First-principles data

Q: What does r²SCAN-D4/SMD//B3LYP-D4 with no outer waters and a literature proton hydration energy give for the dissociation of [Zn(C6H5O2)(H2O)4]⁺ into [Zn(C6H4O2)(H2O)4] and H⁺ in aqueous solution (ligand, in any protonation state: catecholate) (remark: the same calculation in ωB97M-V/SMD missed its lab check; the method's mean absolute error on like measurements is 4.0 log units)?
A: The pK_a at 25 °C is 6.5.

Q: What does PBE0-D3(BJ)/SMD//B3LYP-D4 with no outer waters and a literature proton hydration energy give for the dissociation of [Ni(HSO4)(H2O)5]⁺ into [Ni(SO4)(H2O)5] and H⁺ in aqueous solution (ligand, in any protonation state: sulfate) (remark: the same calculation in ωB97M-V/SMD missed its lab check; the method's mean absolute error on like measurements is 4.1 log units)?
A: The pK_a at 25 °C is -1.3.